Computed values

Pt(OH)Cl(CO)$_{2}$ + H$_{2}$O → Pt(OH)$_{2}$(CO)$_{2}$ + HCl (gas-phase protonolysis) was studied in PBE0-D3(BJ) on a saddle from the learned potential OrbMol-v2 (remark: not checked against measurements; DFT didn't confirm this saddle), where its relative electronic energy of the singlet TS for step 1 of 2 (separated reactants taken as zero) equals 59.3 kJ/mol and its relative electronic energy of the singlet TS for step 2 of 2 (separated reactants taken as zero) equals 51.6 kJ/mol.
A Be dopant on a Cd site in sphalerite-type CdTe (optimal growth conditions for doping, Be at -0.92 eV and Cd at -1.03 eV on a chemical-potential scale where the pure elements are 0) was studied in r²SCAN+rVV10 with HSE06 band edges (remark: not checked against measurements), where its energy of formation for net charge 0 with the electron chemical potential at the VBM equals 0.32 eV and its formation energy (E$_{F}$ = E$_{g}$/2) equals 0.32 eV.
Within r²SCAN, the 11 O atoms (those within 4 Å of the defect) at interstitial H (charge -1; as H on metal; nearest metals Zn at 1.7 Å, Zn at 1.7 Å, Zn at 2.2 Å, Zn at 2.8 Å and Zn at 3.4 Å) in amorphous oxide of Ga and Zn in the atomic ratio 1:5 (remark: not checked against measurements; a learned potential made the glass; usually not the lowest form at this charge; without the cell's charged background, about 0.2 eV higher per unit of positive charge) is found to have an average defect-induced change in the initial-state O 1s binding energy of the same atoms of -0.16 eV.
Within r²SCAN+rVV10, a Nb dopant on an Al site in ordered Ga$_{0.5}$Al$_{0.5}$Sb (P$\bar{4}$m2, no. 115) (chemically ordered alloy) is found to have a niobium Bader net charge at a total defect charge of +1 of 1.06 e and a niobium Bader net charge at a total defect charge of 0 of 0.97 e.
bismuth-doped 4H-SiC (P6_3mc) with [Bi_C] = 3.8×10²⁰ cm⁻³ (0.781% of that sublattice) (periodic neutral impurity centers of 3m symmetry, hexagonal site with a first shell of 4 Si, pristine r2SCAN lattice vectors, non-SOC calculation) was studied in r²SCAN (remark: not checked against measurements; another form is close in energy, and other methods may prefer it; its carriers are neither clearly free nor bound), where its total magnetic moment per dopant equals 0.45 Bohr magnetons, its local magnetic moment of Bi equals 0.00 Bohr magnetons and its magnetic moment on the nearest neighbors of Bi equals 0.04 Bohr magnetons.
Within G0W0@ωB97X-D3(BJ)//ωB97X-D3(BJ), gaseous RuF(NH2) (name: amidofluororuthenium) (remark: not checked against measurements) is found to have an ionisation energy of occupied level 7, counted from the highest, degenerate levels grouped of 11.9 eV, an ionisation energy of occupied level 8, counted from the highest, degenerate levels grouped of 12.1 eV, an ionisation energy of occupied level 9, counted from the highest, degenerate levels grouped of 12.7 eV, an ionisation energy of occupied level 10, counted from the highest, degenerate levels grouped of 13.0 eV, an ionisation energy of occupied level 11, counted from the highest, degenerate levels grouped of 13.1 eV and an ionisation energy of occupied level 12, counted from the highest, degenerate levels grouped of 14.1 eV.
Co diffusion along the (10-11)[1-210] symmetric tilt grain boundary in hcp Ru was studied in PBEsol (remark: the same calculation in r2SCAN missed its lab check), where its activation energy for migration of the Co–vacancy pair on Ru sites along [1$\bar{2}$10] equals 2.09 eV, its activation energy for migration of the Co–vacancy pair on Ru sites along [10$\bar{1}$$\bar{2}$] equals 2.69 eV, its energy barrier for Co interstitial or interstitialcy migration along [1$\bar{2}$10] equals 0.74 eV and its energy barrier for Co interstitial or interstitialcy migration along [10$\bar{1}$$\bar{2}$] equals 2.22 eV.
Within r²SCAN + T-matrix and Boltzmann transport, interstitial Ni in monoclinic ZrO2 (P21/c) (charge +2, no free-carrier scattering, 1e20 defects/cm³, averaged over directions) (remark: this method missed its lab check on dopants that give free carriers; the defect's scattering is probably a little low; the host's anharmonic force constants fit less well than usual) is found to have a relative lowering of the 300 K lattice thermal conductivity of 13 % and an extra thermal resistivity at T = 300 K of 13 m K/kW.
A surface Ta atom (bonded to 10 Ta, and to Cl of the adsorbate; level with the adsorbate-free surface's top heavy atom; one of 4 alike) beside the adsorbed product of the step BCl3 → BCl2* + Cl* on clean (110) surface of tantalum (areal coverage of 0.81 per square nanometer) was studied in r²SCAN on r²SCAN+rVV10 geometries (remark: the product may have lower forms), where its Ta Bader charge (ground state) equals 0.04 e, its Bader charge on Ta in the core-hole state, including the charge of the hole equals -0.63 e and its full span of initial-state Ta 4f7/2 XPS shifts within the set of like atoms (highest − lowest) equals 0.09 eV.
Within HSE06//r²SCAN+rVV10, the removal of one surface atom as AsBr3(g) on initially clean GaAs(110) after adsorption of 4.4 Br atoms per nm² (A = 1.35 nm² per surface cell) (remark: not checked against measurements; a rebuilt layer, which a real surface needn't reach; an upper bound) is found to have a lowest removal energy found among the sites, with any ligands supplied by the surface of 5.88 eV.
Within HSE06, interstitial H near the interface of SiO2 on relaxed Si0.25Ge0.75(001) (depth 8.7 Å in Si$_{0.25}$Ge$_{0.75}$ from interface 1, 1 Ge + 1 Si neighbours for q = +1, 1 Si for q = -1) (remark: one site in one model; a metastable level; its depth differs with its charge; this method missed its lab check) is found to have a Fermi level position above the Si$_{0.25}$Ge$_{0.75}$ VBM where the stable charge state changes between +1 and 0 of 0.63 eV, a trap level (+1/0) below E$_{C}$ of Si$_{0.25}$Ge$_{0.75}$ of 0.20 eV, a (+1/0) charge transition level above the a-SiO$_{2}$ VBM of 5.00 eV, a trap level (+1/0) below E$_{C}$ of a-SiO$_{2}$ of 2.47 eV, a Fermi level position above the Si$_{0.25}$Ge$_{0.75}$ VBM where the stable charge state changes between 0 and -1 of 0.21 eV and a trap level (0/-1) below E$_{C}$ of Si$_{0.25}$Ge$_{0.75}$ of 0.62 eV.
HfO$_{2}$:Mg (Pca2₁, 6.25% cation-site substitution, 3.12% of O sites vacant for charge balance) (uniform switching through the tetragonal structure, (111) film, ε$_{biax}$ = 0%, one quasirandom Hf$_{30}$Mg$_{2}$O$_{62}$ cell) was studied in r²SCAN+rVV10 (remark: not checked against measurements; the tetragonal structure is distorted), where its switching barrier E$_{b}$ equals 47.3 meV per formula unit, its E$_{reversed}$ − E$_{initial}$ (dopants fixed in place) equals 3.4 meV per formula unit, its ½ΔP on switching, c-axis component equals 46.4 μC/cm2 and its out-of-plane spontaneous polarisation equals 27.1 μC/cm2.
Within PBEsol + dilute-defect thermodynamics with r²SCAN vibrations, antisite Si on the Mo sublattice in MoSi$_{2}$ (I4/mmm, no. 139) (remark: not checked against measurements; may not be converged with the cell's size) is found to have a lg c$_{d}$ at thermal equilibrium, 400 °C, stoichiometric material, c$_{d}$ per lattice site of -25.7, a log10 c$_{eq}$ (per lattice site) at 400 °C, Mo-rich by 0.2 at.% of -56.0 and a log10 c$_{eq}$ (per lattice site) at 400 °C, Si-rich by 0.2 at.% of -3.9.
TaF$_{5}$ adsorbed on H-precovered (17.2 nm⁻²) Al-terminated Al$_{3}$Ta(110) (lateral cell area: 1.4 nm²) was studied in RPBE//rev-vdW-DF2 (remark: the same calculation in rev-vdW-DF2 missed its lab check on clean surfaces; the surface itself rearranges; the search may have missed a lower arrangement of the layer; may include a further rebuilding of the surface), where its ΔE$_{ads}$ (negative for stable adsorption) equals -0.62 eV.
Within LAK ΔSCF on r²SCAN geometries, an O atom (neighbours Ga at 1.81 Å (which has 4 O), Ga at 1.92 Å (4 O), Zn at 2.05 Å (3 O); 2.45 Å from the defect) at interstitial H (charge -1; as H on metal; nearest metals Zn at 1.6 Å, Ga at 1.9 Å, Ga at 2.9 Å, Ga at 2.9 Å and Ga at 3.0 Å) in amorphous oxide of Ga and Zn in the atomic ratio 2:1 (remark: not checked against measurements; a learned potential made the glass; usually not the lowest form at this charge; without the cell's charged background, about 0.2 eV higher per unit of positive charge) is found to have a ΔE$_{B}$(O 1s) with respect to the pristine-film O average of -0.84 eV.
A vanadium dopant on a Si site in NiSi$_{2}$ (Fm$\bar{3}$m, no. 225) (chemical potentials bounded by the elemental phases or spontaneous vacancy formation, competing compounds not considered) was studied in RPBE on r²SCAN geometries (remark: not checked against measurements), where its defect formation energy of dissolved V, Ni-rich chemical potentials, bulk V reference equals -0.16 eV and its defect formation energy of dissolved V, Si-rich chemical potentials, bulk V reference equals 0.31 eV.
a single Au adatom at a triangular-microfacet step edge (B step) on the (111) face of Pt was studied in PBEsol (remark: the same calculation in r2SCAN+rVV10 missed its lab check on barriers), where its upper-terrace diffusion barrier (hopping) equals 0.163 eV, its barrier to adatom hopping along the ascending step edge, on the lower terrace side equals 0.493 eV, its E$_{hop}$ for descent over the step (from the upper edge) equals 0.328 eV and its E$_{ES}$ (hopping), descent saddle relative to terrace saddle equals -0.016 eV.
Within B3LYP-D4/C-PCM with no outer waters, [Mn(H$_{3}$SiO$_{4}$)(OH)(H$_{2}$O)$_{4}$]⁰(aq) (octahedral, sextet, ligand bound by 1 O, protonated at O ×3; ligand, in any protonation state: silicate) is found to have a max. harmonic vib. freq. of 3836 cm⁻¹.
Within HSE06, the Sc-Be pair (Sc$_{\mathrm{Si}}$–Be$_{\mathrm{Si}}$) in 4H-SiC (4H polytype, charge -2, spin 1/2, on the hexagonal site of Si and the quasi-cubic site of Si, about Cs symmetry, nucleus: Be with 4 C at 1.87 to 1.92 Å, part of the defect, 1.88 Å from the atom with the most spin) is found to have a ⁹Be hyperfine eigenvalue with the smallest magnitude of 1.53 MHz, a principal ⁹Be hyperfine coupling of middle magnitude of 4.13 MHz and a principal ⁹Be hyperfine coupling largest in magnitude of 4.39 MHz.
An N atom (bonded to 2 C and Si, and to Zn of the surface) of intact adsorbed SiMe3(NMe2) on bare zinc-blende ZnS(110) (areal coverage of 0.82 per square nanometer) was studied in r²SCAN ΔSCF on r²SCAN+rVV10 geometries (remark: its lab check passed, but had no case like this), where its N 1s binding energy (referenced to the vacuum level of the adsorbate-free surface, calibrated to one measured line) equals 404.58 eV.
An O atom (bonded to 2 Ga at 1.96 to 2.09 Å, 1 Zn at 1.98 Å and 1 In at 2.08 Å; 2.5 Å from the defect's centre; 3.4 Å into the amorphous InGaZnO4 from the interface) at an O vacancy with 2 N in place of 2 O beside it (charge 0; 2.6 Å into the amorphous InGaZnO4 from the interface) in a stack of simulation model 2 of a non-crystalline SiO$_{2}$ layer over non-crystalline InGaZnO$_{4}$ was studied in PBEsol ΔSCF on HSE06 geometries (remark: atoms' shifts narrowly missed their lab check; one small model of the interface; includes a wider rearrangement of the stack; atoms move off their sites), where its ΔBE(O 1s) vs. the interior mean of defect-free amorphous InGaZnO$_{4}$ equals 0.09 eV, its initial-state O 1s CLS vs. the mean line of the defect-free a-InGaZnO$_{4}$ interior equals 0.13 eV and its O 1s CLS, screening part (ref. mean line inside defect-free a-InGaZnO$_{4}$) equals -0.04 eV.
A Co atom (in C5H5Co; bonded to 5 C, and to 3 O of the surface) of the adsorbed product of the step O-H* + CoCp2 → O-Co(C5H5)* + CpH on hydroxylated alpha-phase Al$_{2}$O$_{3}$ (0001) with 15.3 × 10¹⁴ bridging OH groups per cm² (areal coverage of 0.73 per square nanometer) was studied in HSE06 ΔSCF on r²SCAN+rVV10 geometries (remark: not checked against measurements; the program warned about the relaxation's electronic state; the product may have lower forms; less sure, as electrons probably drifted into a level that the hole pulls down; about the mean of a spin-split line; functionals disagree widely; less sure for a transition metal in a compound), where its Co 2p3/2 CLS vs. Co bonded to 7 C in the free CoCp(CO)2 molecule equals -1.25 eV.
The Si-Mg pair (Si$_{\mathrm{In}}$–Mg$_{\mathrm{In}}$) in bixbyite In$_{2}$O$_{3}$ (Ia$\bar{3}$, no. 206) (charge 0, C1 symmetry, local vibrational mode: the highest of 6 found about its light atoms, mainly a stretch of O-Si) was studied in PBEsol at r²SCAN's lattice (remark: its lab check passed, but had no case like this; the structure may be metastable in r2SCAN; further local modes may be missing), where its harmonic frequency equals 753 cm⁻¹.
Within optB86b-vdW on r²SCAN geometries, interstitial Au in Ni3Si (Pm-3m) (remark: not checked against measurements; it pushes an atom of Ni off its site) is found to have an E$_{sol}$(Au) vs. bulk Au of 4.34 eV.
the gas-phase reaction between MoI$_{4}$ and SiCl$_{3}$ yielding MoI$_{3}$ and SiCl$_{3}$I by abstraction was studied in r²SCAN-D4//ωB97X-D3(BJ) (remark: the same calculation in ωB97M-V missed its lab check on transition metals' reaction enthalpies), where its enthalpy of reaction at 298 K equals -54.3 kJ/mol.
The removal of one surface atom as NH3(g) on β-Si$_{3}$N$_{4}$(0001) terminated with 6.0 OH and 6.0 NH per nm², at an adsorbed HCl coverage of 4.0 per nm² (A = 1.50 nm² per surface cell) was studied in HSE06//r²SCAN+rVV10 (remark: not checked against measurements; a rebuilt layer, which a real surface needn't reach; an upper bound; the starting surface has a lower form), where its lowest removal energy found among the sites, with any ligands supplied by the surface equals 1.55 eV.
Within rev-vdW-DF2//r²SCAN+rVV10, the etch step HCl(g) → Cl (on 3 Ni) + H (on 3 Ni) (HCl breaking its H-Cl bond) on adsorbate-free Ni(111) (A = 0.83 nm² per surface cell) (remark: not checked against measurements) is found to have a ΔE from the separated reactants to the product of -1.76 eV.
Within r²SCAN with HSE06 band edges, a Cu dopant on a Dy site in cubic Dy$_{2}$O$_{3}$ (lattice site of multiplicity 8 and Wyckoff letter a, bonded to 6 O, bond lengths averaging 2.28 Å) (remark: the carriers may be the host's own; a charge may not be stable; this method missed its lab check) is found to have an upper limit of the stable charge-state range of 2 e.
Within HISS, a Ga dangling bond (backed by three N) near the interface of SiO2 on the polar faces of GaN (0.7 Å into the GaN from interface 1, the Ga face, (0001), of GaN against SiO2, total charge 0, reaction: Ga• + H2 → Ga-H + H) (remark: one path at one site in one model; not checked against measurements) is found to have a reaction energy from isolated reactants to isolated products of 1.06 eV.
Within PBEsol, wurtzite AlN with 8.33% Sb on the cation sublattice (0 GPa, one Al$_{44}$Sb$_{4}$N$_{48}$ quasirandom supercell, spatially uniform +P to −P switching through P6_3/mmc) (remark: not checked against measurements; an electronic state is unsure) is found to have an E$_{reversed}$ − E$_{initial}$ (dopants fixed in place) of -0.7 meV per formula unit.
Within PBEsol on HSE06 geometries, F on O's site next to N on O's site in rutile SnO2 (P42/mnm) (charge +1, spin 1/2, about C2v symmetry, nucleus: Sn with 4 O at 2.01 to 2.05 Å, 1 N at 2.09 Å and 1 F at 2.24 Å, 2.09 Å from the atom with the most spin, mean of 2 alike) (remark: the isotropic part lacks core polarization) is found to have an isotropic component of the tin-119 hyperfine tensor of 423 MHz and an anisotropic ¹¹⁹Sn hyperfine coupling constant b (A∥ = a + 2b) of 7.79 MHz.
Brittle cleavage along a (111) sheet of Re solutes occupying Rh lattice sites in Rh (Fm$\bar{3}$m, no. 225) (Re coverage 4.0 atoms nm⁻² or 1 per 4 primitive 1×1 cells, no net cell charge, cleavage through a 2.19 Å interlayer gap) was studied in PBEsol on rescaled r²SCAN geometries (remark: the same calculation in r2SCAN missed its lab check; may be of another magnetic state), where its change in relaxed cleavage energy per rhenium atom (energy of segregation from the crystal to the cleaved surface, negative means embrittlement) equals 0.48 eV and its change in relaxed work of separation ΔW$_{sep}$/W$_{sep}$,0 relative to the pure crystal equals 6.3 %.